{"compound": "SrCa2(TeO3)3", "space_group": "P21", "method": "r2SCAN meta-GGA", "stiffness matrix element C44 [GPa]": 20.3, "stiffness matrix element C55 [GPa]": 15.9, "stiffness matrix element C66 [GPa]": 14.9, "stiffness matrix element C15 [GPa]": -2.3, "stiffness matrix element C25 [GPa]": 4.5, "stiffness matrix element C35 [GPa]": -5.3}
{"compound": "Ba2CaSi2O6", "space_group": "R-3m", "method": "HSE06 hybrid DFT", "ε∞": 3.12, "optical index n": 1.77, "birefringence magnitude": 0.000, "R (below Eg)": 0.077, "high-frequency polarizability α∞ [Å³ per formula unit]": 17.9}
{"compound": "Sr4PtO6", "space_group": "R-3c", "system": "at 300 K", "method": "r2SCAN meta-GGA", "median mean free path of heat-carrying phonons [nm]": 22, "median group speed of heat-conducting phonon modes [km/s]": 2.6, "median lifetime of the phonons responsible for heat conduction [ps]": 7.1}
{"compound": "AgCoS2", "space_group": "R-3m", "method": "r2SCAN meta-GGA", "vibrational contribution to the free energy at 50 K [meV/atom]": 45, "vibrational contribution to the free energy at 100 K [meV/atom]": 41, "vibrational contribution to the free energy at 200 K [meV/atom]": 25, "vibrational contribution to the free energy at 298 K [meV/atom]": 1, "vibrational contribution to the free energy at 600 K [meV/atom]": -115, "vibrational contribution to the free energy at 1000 K [meV/atom]": -327}
{"compound": "BeZnSi2P4", "space_group": "I-4", "method": "r2SCAN meta-GGA", "phonon cutoff frequency [cm⁻¹]": 575, "highest zone-center longitudinal optical phonon frequency [cm⁻¹]": 575, "centroid of the phonon DOS [cm⁻¹]": 332, "first-moment Debye temperature [K]": 637, "widest gap in the phonon density of states [cm⁻¹]": 49, "ZPVE [meV/atom]": 61.8}
{"compound": "MgHg2S3", "space_group": "Cmc21", "system": "mobile holes (h⁺)", "method": "r2SCAN+SOC", "remark": "The undoped crystal's own electrons and holes change the coefficient by 10 μV/K or more up to 10¹⁸ per cm³ at 900 K, and the second set's often at heavier doping and lower temperature too. Those values hang on the gap, and on giving electrons and holes the same relaxation time. r2SCAN usually makes a gap too narrow. HSE06 gives these bands a gap of 1.74 eV", "thermoelectric power (TEP) at 300 K with doping of 1e+18 per cubic centimetre [uV/K]": 566, "thermoelectric power (TEP) at 300 K with doping of 1e+19 per cubic centimetre [uV/K]": 371, "thermoelectric power (TEP) at 300 K with doping of 1e+20 per cubic centimetre [uV/K]": 195, "thermoelectric power (TEP) at 300 K with doping of 1e+21 per cubic centimetre [uV/K]": 73}
{"compound": "Zn5TeSe4", "space_group": "I-4m2", "system": "electron carriers", "method": "r2SCAN+SOC", "thermoelectric power (TEP) at 900 K with doping of 1e+18 per cubic centimetre [uV/K]": -376, "thermoelectric power (TEP) at 900 K with doping of 1e+19 per cubic centimetre [uV/K]": -191, "thermoelectric power (TEP) at 900 K with doping of 1e+20 per cubic centimetre [uV/K]": -68}
{"compound": "Ba2NbVO6", "space_group": "I4/mmm", "method": "r2SCAN+U", "shortest Nb–O distance [angstrom]": 2.00, "shortest V–O distance [angstrom]": 2.01, "shortest Ba–O distance [angstrom]": 2.84}
{"compound": "SrSn3Se4", "space_group": "Cmmm", "method": "r2SCAN+rVV10", "remark": "has imaginary modes; without LO-TO splitting", "highest-frequency Γ mode without LO–TO splitting [cm⁻¹]": 157}
{"compound": "olivine-type Mn2SiS4", "space_group": "Pnma", "method": "r2SCAN and HSE06", "wavenumber ν̃ of the most intense IR line [cm⁻¹]": 536, "intensity of the strongest IR band [km/mol]": 720, "IR intensity summed over all modes [km/mol]": 3135, "highest LO frequency of the IR-active modes [cm⁻¹]": 582}
{"compound": "K3GdSi2O7", "space_group": "P63/mcm", "method": "r2SCAN and HSE06", "static dielectric constant κ": 8.4}
{"compound": "YGaS3", "space_group": "Ama2", "method": "r2SCAN+rVV10 and r2SCAN", "electron Fröhlich parameter αe": 1.53, "electron polaron stabilization energy [meV]": 62, "polaron-renormalized electron effective mass [m0]": 0.98, "hole–LO-phonon Fröhlich coupling αh": 2.14, "E_bind of the hole polaron [meV]": 90, "polaron-renormalised hole mass [m0]": 2.4}
{"compound": "Na2Mg(SeO4)2·2H2O", "space_group": "P-1", "method": "r2SCAN meta-GGA", "rms displacement of O along the a axis at 298 K [angstrom]": 0.116, "O rms displacement from equilibrium along b, ⟨u_b²⟩^(1/2), at 298 K [angstrom]": 0.118, "rms displacement of O along c at 298 K [angstrom]": 0.117}
{"compound": "La2NI3", "space_group": "C2/m", "system": "at 600 K", "method": "r2SCAN+rVV10", "κL [W m-1 K-1]": 0.84, "lattice thermal conductivity without isotope scattering [W m-1 K-1]": 0.84, "polycrystalline lattice thermal conductivity (100 nm grain size) [W m-1 K-1]": 0.75, "lattice thermal diffusivity αL [mm²/s]": 0.69, "CV [MJ/(m³ K)]": 1.21, "heat-capacity-weighted anharmonic phonon linewidth as a percentage of frequency": 7.3}
{"compound": "BeSnSb2", "space_group": "I-42d", "system": "electron carriers", "method": "r2SCAN+SOC", "remark": "The undoped crystal's own electrons and holes change the coefficient by 10 μV/K or more up to 10¹⁹ per cm³ at 300 K, up to 10¹⁹ at 600 K and up to 10²⁰ at 900 K, and the second set's often at heavier doping and lower temperature too. Those values, of which some even have their sign reversed, hang on the gap, and on giving electrons and holes the same relaxation time. r2SCAN usually makes a gap too narrow. HSE06 gives these bands a gap of 0.37 eV", "(PF/τ)_max (300 K) [×10¹⁰ W/(m K² s)]": 6.5, "(PF/τ)_max (600 K) [×10¹⁰ W/(m K² s)]": 26, "(PF/τ)_max (900 K) [×10¹⁰ W/(m K² s)]": 54}
{"compound": "CrW3O12", "space_group": "P1", "system": "electron carriers", "method": "r2SCAN+SOC", "(PF/τ)_max (300 K) [×10¹⁰ W/(m K² s)]": 14, "(PF/τ)_max (600 K) [×10¹⁰ W/(m K² s)]": 17, "(PF/τ)_max (900 K) [×10¹⁰ W/(m K² s)]": 16}
{"compound": "alpha-mercury(I) molybdate", "space_group": "C2/c", "system": "at 300 K", "method": "r2SCAN+rVV10", "median mean free path of heat-carrying phonons [nm]": 24, "median group speed of heat-conducting phonon modes [km/s]": 1.8, "median lifetime of the phonons responsible for heat conduction [ps]": 15}
{"compound": "Zn2TeS", "space_group": "P-4m2", "method": "r2SCAN meta-GGA", "stiffness matrix element C11 [GPa]": 110, "stiffness matrix element C12 [GPa]": 26.9, "stiffness matrix element C13 [GPa]": 48.4, "stiffness matrix element C33 [GPa]": 84.4, "stiffness matrix element C44 [GPa]": 38.2, "stiffness matrix element C66 [GPa]": 18.9}
{"compound": "AlGeS", "space_group": "R-3m", "method": "r2SCAN+rVV10", "rms displacement of Al along c at 298 K [angstrom]": 0.109, "rms displacement of Al perpendicular to c at 298 K [angstrom]": 0.100, "rms displacement of Ge along c at 298 K [angstrom]": 0.104, "rms displacement of Ge perpendicular to c at 298 K [angstrom]": 0.110, "rms displacement of S along c at 298 K [angstrom]": 0.119, "rms displacement of S perpendicular to c at 298 K [angstrom]": 0.095}
{"compound": "Ca8PtN4", "space_group": "F-43m", "method": "r2SCAN meta-GGA", "vibrational contribution to the free energy at 50 K [meV/atom]": 43, "vibrational contribution to the free energy at 100 K [meV/atom]": 40, "vibrational contribution to the free energy at 200 K [meV/atom]": 25, "vibrational contribution to the free energy at 298 K [meV/atom]": 1, "vibrational contribution to the free energy at 600 K [meV/atom]": -114, "vibrational contribution to the free energy at 1000 K [meV/atom]": -326}
{"compound": "bismuth disulfide", "space_group": "C2/m", "system": "electron carriers", "method": "HSE06+SOC", "thermoelectric power (TEP) at 900 K with doping of 1e+18 per cubic centimetre [uV/K]": -632, "thermoelectric power (TEP) at 900 K with doping of 1e+19 per cubic centimetre [uV/K]": -444, "thermoelectric power (TEP) at 900 K with doping of 1e+20 per cubic centimetre [uV/K]": -259, "thermoelectric power (TEP) at 900 K with doping of 1e+21 per cubic centimetre [uV/K]": -106}
{"compound": "Ba2MgUO6", "space_group": "Fm-3m", "system": "holes", "method": "r2SCAN+SOC", "remark": "The holes are so heavy that they may hop rather than move in bands, which the calculation assumes", "thermoelectric power (TEP) at 600 K with doping of 1e+18 per cubic centimetre [uV/K]": 845, "thermoelectric power (TEP) at 600 K with doping of 1e+19 per cubic centimetre [uV/K]": 646, "thermoelectric power (TEP) at 600 K with doping of 1e+20 per cubic centimetre [uV/K]": 448, "thermoelectric power (TEP) at 600 K with doping of 1e+21 per cubic centimetre [uV/K]": 246}
{"compound": "ytterbium oxysulfide", "space_group": "P-3m1", "system": "at 300 K", "method": "r2SCAN meta-GGA", "phonon frequency below which 50% of the heat is carried [cm⁻¹]": 68, "phonon frequency below which 90% of the heat is carried [cm⁻¹]": 132}
{"compound": "Ruddlesden-Popper Ba2ZrO4", "system": "O 1s core level, reference: IrO2, in space group 136", "method": "r2SCAN meta-GGA", "binding energy with respect to the top of the valence band [eV]": 527.50, "core-level binding energy shift [eV]": -2.50, "initial-state shift [eV]": -3.88, "screening contribution to ΔEB [eV]": 1.38}